With DFT-r2SCAN, we obtain for ε-Bi2O3 (Pccn) (-3.6% biaxial strain in the (001) plane) a me* of 0.50 mₑ.
Calculations on Sr2AuBiO6 (C2/m) with DFT-PBEsol (remark: doubtful) yield a me* of 0.68 mₑ.
Calculations on CdMnPbF6 (P312) (constrained to the PbMnZnF6 lattice) with DFT-PBEsol yield a me* of 0.61 mₑ.
Calculations on C2H3P (Cmc21) with HSE06+D3 (remark: doubtful) yield a me* of 1.48 mₑ.
With DFT-PBEsol, we obtain for cubic CsPbBr3 (Pm-3m) a me* of 0.19 mₑ.
With HSE06+D3, we obtain for C20H16 (P-1) a me* of 4.56 mₑ.
Calculations on C4H4N8 (P21/c) with r2SCAN+D4 yield a me* of 1.66 mₑ.
With TASK, we obtain for C4S6 (P21/c) (biaxially strained by -3% in the (010) plane) (remark: doubtful) a me* of 2.87 mₑ.
With rVV10, we obtain for C16H4F6P2Se2 (P-1) a me* of 3.72 mₑ.
Calculations on HfAgBaNaS4 (I-4) with SCAN+rVV10 yield a me* of 1.05 mₑ.
Calculations on ordered Sc0.2Al0.8N (Immm) (biaxially strained by -2.4% in the (001) plane) with LAK yield a me* of 0.54 mₑ.
Calculations on Zn3S2Te (P63mc) with DFT-r2SCAN yield a me* of 0.18 mₑ.
Calculations on NaZnP (P-6m2) with r2SCAN+D3(BJ)+SOC (remark: doubtful) yield a me* of 0.41 mₑ.
Calculations on CIN (Pmmn) (at 1.5 GPa) with TASK yield a me* of 1.03 mₑ.
With mBJ, we obtain for PbMgAsO4F (C2/c) a me* of 1.12 mₑ.
Calculations on N (P63/mmc) (biaxially strained by -2% in the (0001) plane) with r2SCAN+D3(BJ) yield a me* of 1.57 mₑ.